With r2SCAN meta-GGA, we obtain for B2SO6 [Ibam, No. 72] (at 300 K) a frequency below which heat is carried (50%) of 113 cm-1 and a frequency below which heat is carried (90%) of 328 cm-1.

Calculations on RuN2 [Pnnm] (at 600 K) with r2SCAN meta-GGA yield a frequency below which heat is carried (50%) of 125 cm-1 and a frequency below which heat is carried (90%) of 243 cm-1.

With r2SCAN meta-GGA, we obtain for Mg2SmH7 [P4_12_12, No. 92] a rms displacement along one axis at 298 K (Sm) of 0.085 Å, a rms displacement along one axis at 298 K (Mg) of 0.093 Å and a rms displacement along one axis at 298 K (H) of 0.151 Å.

Calculations on SnB2S4 [Cccm, No. 66] with r2SCAN meta-GGA yield a formation energy of -0.4 eV/atom.